First-principles data

At the r2SCAN level, an O atom (bonded to 1 In and 3 Zn; 2.96 Å from the defect) at an O vacancy holding one H (charge +1; as H on metal; the missing O was bonded to 1 Ga and 2 Zn; nearest metals Ga at 1.9 Å, Zn at 2.1 Å, Zn at 2.2 Å, Zn at 3.0 Å and Ga at 3.0 Å) in a-InGaZnO4 at a low density of 5.24 g/cm³ (remark: such values missed their lab check; a learned potential made the glass; includes a lasting rearrangement of the glass) shows a ¹⁷O C_Q of 1.95 MHz and a η_Q of 0.23.